DFT results

Q: What does PBEsol + transition-state theory with r²SCAN vibrations give for ditantalum silicide (space group I4/mcm, tetragonal) (0.2 at.% excess Ta) (remark: the same calculation in r2SCAN missed its lab check on diffusion in compounds; a lower path may exist)?
A: The local Arrhenius slope −k_B ∂ln D/∂(1/T) at 300 °C for net-transport, non-tracer D of Ta along c is 2.32 eV, the log₁₀ of the c-axis Ta diffusivity for net mass transport (not the tracer diffusivity) in cm²/s at 100 °C is -35.1, the log₁₀ of the c-axis Ta diffusivity for net mass transport (not the tracer diffusivity) in cm²/s at 300 °C is -24.1 and the log₁₀ of the c-axis Ta diffusivity for net mass transport (not the tracer diffusivity) in cm²/s at 400 °C is -21.1.

Task: estimate the ωB97M-V//ωB97X-D3(BJ) result for the product complex of the gas-phase ligand exchange SiH2Cl2 + Al(N(CH3)2)3 → SiH2ClN(CH3)2 + Al(N(CH3)2)2Cl (singlet) (remark: not checked against measurements).
Answer: relative enthalpy at 298 K (vs. separated reactants) -187.7 kJ mol⁻¹

Q: What does r²SCAN on PBEsol geometries give for amorphous-phase Ru65O35 (melt-quenched) (remark: not fully relaxed; a learned potential made the glass)?
A: The estimated proportion of the projected density of states (PDOS) at E_F due to Ru is 92 % and the estimated proportion of the projected density of states (PDOS) at E_F due to O is 8 %.

Task: estimate the BEEF-vdW on rescaled rev-vdW-DF2 geometries result for S in place of one Nb atom 4.1 Å below the Si-terminated NbSi2(10-12) surface (S relaxes off the site) (remark: the same calculation in rev-vdW-DF2 missed its lab check on pure metals).
Answer: reaction energy for substituting S for Nb, consuming H2S(g) and releasing H2(g) and Nb(s) 4.25 eV

Q: What does RPBE give for the surface monovacancy on fcc Al(311) (ideal cut) (remark: the same calculation in r2SCAN missed its lab check on pure metals' adatoms)?
A: The migration energy along [0-11] is 0.53 eV, the activation energy for diffusion parallel to [0-11] (sum of formation and migration energies) is 0.71 eV, the migration barrier across [0-11] is 0.76 eV and the diffusion activation energy E_A ⊥ [0-11] (formation plus migration) is 0.94 eV.

Task: estimate the r²SCAN + Landauer transport result for interstitial O solute at the Σ5 symmetric tilt grain boundary with boundary plane (210) and tilt axis [001] in L1_2-structured Al3Sc (0.89 solute atoms per nm²) (remark: this method missed its lab check on pure metals' clean boundaries; may not be converged).
Answer: solute-induced increase in specific grain boundary resistance 0.25 fΩ m², area-normalized resistance 1.79 fΩ m², 1 − T̄ (T̄ = mean electron transmission probability) 50.7 % and Landauer G/A 0.2839 ×10¹⁵ S/m²

Task: estimate the DFT-LDA result for wurtzite-structure GaN containing 16.7 at.% calcium and 16.7 at.% titanium relative to total cations ((0001) film at 0% biaxial strain, one quasi-random Ga32Ca8Ti8N48 cell, single domain) (remark: not checked against measurements).
Answer: C11 265 GPa, C12 133 GPa, C13 115 GPa, C33 241 GPa and C44 67 GPa

Task: estimate the transition-state theory on optB88-vdW//r²SCAN+rVV10 result for the reaction MoCl5 → MoCl4* + Cl* at a full inhibitor layer of acetylacetone (enol) (bound by Hacac → C5H7O2* + ½ H2; 3.3 per nm²), less one molecule per cell, on bare Mo(110) (1.54 nm² cell, gas at 10 Pa) (remark: not checked against measurements; an unconfirmed saddle; the product can fall back, so it assumes a further step that takes 1 s; with estimated vibrations).
Answer: common logarithm of the net per-site reaction rate in s⁻¹ at 250 °C, competition from other reactions ignored -4.5, common logarithm of the net per-site reaction rate in s⁻¹ at 400 °C, competition from other reactions ignored -3.5 and common logarithm of the net per-site reaction rate in s⁻¹ at 550 °C, competition from other reactions ignored -2.8

Task: estimate the r²SCAN ΔSCF on r²SCAN+rVV10 geometries result for a Hf atom (in F4Hf; bonded to 4 F, and to Cl of the surface) of reacted HfF4 (turned into ClF4Hf (with Cl from the slab, on Si)) on Si(100)-(2×1) with two Cl atoms per dimer, one at each end (coverage 0.85 per nm²) (remark: not checked against measurements; other products may be lower; less sure for a transition metal in a compound).
Answer: initial-state contribution to the Hf 4f7/2 core-level shift relative to Hf bonded to 4 F in gas-phase HfF4 -0.22 eV

Q: What does optB88-vdW//rev-vdW-DF2 give for CO2(ads) on CoSi2(111) with Si termination (remark: the same calculation in rev-vdW-DF2 missed its lab check)?
A: The surface binding energy of the adsorbate, E_b (negative if bound) is -0.63 eV and the formation energy relative to H2O(g), CH4(g) and H2(g) is 1.25 eV.

Task: estimate the HSE result for a vacancy of O next to a vacancy of O in alpha-quartz GeO2 (space group P3121) (in its lowest form at each charge) (remark: not checked against measurements).
Answer: P_min (q = 0), lowest principal value of the elastic dipole tensor P_ij (P > 0 for expansion) -10.5 eV, second-largest principal component of the elastic dipole tensor for charge state 0 (positive if the defect expands the lattice) -2.9 eV and elastic dipole tensor, max. principal value (q = 0, > 0 for expansion) -0.9 eV

Task: estimate the HSE06+rVV10 on r²SCAN+rVV10 geometries result for isolated Y atom on suspended pristine single-layer h-BN (remark: the same calculation in r2SCAN+rVV10 missed its lab check).
Answer: E_b at the lowest-energy site, relative to the free atom (positive = bound) 0.53 eV and transition-state energy relative to the isolated atom, for passage through the sheet 5.84 eV

Task: estimate the CCSD(T)//ωB97X-D3(BJ) result for the F⁻ + TiF(OH)⁺ ion-pair channel of gas-phase TiF2(OH) under electron impact (remark: not checked against measurements).
Answer: reaction threshold energy from thermochemistry at 0 K 10.45 eV

Q: What does optB88-vdW//rev-vdW-DF2 give for an adlayer of chd on Ru/Si-terminated CsCl-type RuSi(110) (0.97 nm² cell, chd: 1,3-cyclohexadiene) (remark: not checked against measurements)?
A: The integral adsorption energy per adsorbate at 1.0 nm⁻² (negative if bound) is -1.41 eV, the integral adsorption energy per adsorbate at 2.1 nm⁻² (negative if bound) is -1.26 eV and the integral adsorption energy per adsorbate at 3.1 nm⁻² (negative if bound) is -0.84 eV.

Q: What does r²SCAN ΔSCF give for an In atom (neighbours O at 2.09, 2.13, 2.14, 2.16, 2.20 and 2.24 Å; nearest metal In at 3.09 Å) in amorphous oxide with a metal composition of In:Ga:Zn = 1:2:1 (defect-free, quenched sample 1) (remark: not checked against measurements; a learned potential made the glass)?
A: The In 3d core-level binding energy shift relative to the In average in the defect-free film is -0.56 eV.

Task: estimate the GGA-PBEsol result for the polar Pca2₁ phase of Hf0.5Zr0.5O2 with 6.25 cat.% Ce ((001) film at -2% biaxial strain, one quasi-random Hf15Zr15Ce2O64 cell, single domain, axis 1 the long one and 3 along the polarization as counted from fluorite) (remark: not checked against measurements).
Answer: substrate-clamped piezoelectric constant d33,f in the out-of-plane direction -2.29 pm/V

Q: What does transition-state theory on r²SCAN-D4//PBE0-D3(BJ) give for the gas-phase reaction SiH2(NMe2)2 + HF → SiH2F(NMe2) + HNMe2 (remark: not checked against measurements; the barrier from the reactants' complex may be much higher)?
A: The base-10 logarithm of the per-molecule reaction rate in s⁻¹ at 200 °C and p(co-reactant) = 100 Pa is 2.7, the base-10 logarithm of the per-molecule reaction rate in s⁻¹ at 300 °C and p(co-reactant) = 100 Pa is 2.6 and the base-10 logarithm of the per-molecule reaction rate in s⁻¹ at 400 °C and p(co-reactant) = 100 Pa is 2.6.

Task: estimate the LAK on r²SCAN geometries result for an O atom (bonded to 3 In; 3.68 Å from the defect) at an O vacancy (charge 0; the missing O was bonded to 3 In; nearest metals In at 2.0 Å, In at 2.1 Å, In at 2.3 Å, In at 2.9 Å and Zn at 3.2 Å) in amorphous oxide with a metal composition of In:Ga:Zn = 10:1:1 (remark: such values missed their lab check; a learned potential made the glass; it may ionize in a larger cell).
Answer: oxygen-17 quadrupolar coupling C_Q 3.49 MHz

Task: estimate the GGA-PBEsol result for monoclinic HfO2 with a (101) twin boundary (remark: not checked against measurements).
Answer: grain boundary energy 0.603 J/m²

Task: estimate the transition-state theory on r²SCAN+rVV10 result for the reaction O-H* + RuCpEt(CO)2 → O-RuEt(CO)2* + CpH (RuCpEt(CO)2 = dicarbonyl(cyclopentadienyl)(ethyl)ruthenium) on hydroxylated monoclinic ZrO2(-111), with 4.5 bridging OH per nm² (1.33 nm² cell, gas at 10 Pa) (remark: not checked against measurements).
Answer: activation energy from the local Arrhenius slope for gaseous product desorption at 250 °C 0.87 eV, log10 A (s⁻¹) for desorption of the gaseous product at 250 °C 17.5 and decadic logarithm of the rate constant for release of the gaseous product from the surface in s⁻¹ at 250 °C 9.1

Task: estimate the r²SCAN+rVV10 result for ZrO2:Y (Pca2₁, 6.25% cation-site substitution, 1.56% of O sites vacant for charge balance) ((111) film at 0% biaxial strain, one quasi-random Zr30Y2O63 cell, single domain, axis 1 the long one and 3 along the polarization as counted from fluorite) (remark: not checked against measurements).
Answer: substrate-clamped piezoelectric constant d33,f in the out-of-plane direction -1.83 pm/V

Task: estimate the PBEsol + Boltzmann transport with a constant mean free path result for B2 YMg (r2SCAN structure) (remark: the same calculation in r2SCAN missed its lab check; the mean Hall coefficient's sign depends on the scattering that is assumed).
Answer: low-field ordinary Hall constant at 295 K (positive if hole-like) 1.93 ×10⁻¹⁰ m³/C

Task: estimate the r²SCAN result for surface V_Si on LuSi(001) (CrB prototype, Lu/Si termination) (ideal cut) (remark: not checked against measurements; may include the magnetism of the slab's underside; uses lower magnetic states in which it wasn't relaxed; this ideal face wouldn't be stable in equilibrium).
Answer: effective attempt frequency ν* (Vineyard) for migration across [100] 45 THz and magnitude of the imaginary frequency at the saddle point, across [100] 3.2 THz

Task: estimate the r²SCAN+rVV10 result for single-layer SnS2 capped with an oppositely oriented PtSe2 monolayer in the AbC BaC arrangement (sites lettered from the bottom, anions in capitals, strained to a common lattice) (remark: not checked against measurements).
Answer: calculated band gap E_g 0.58 eV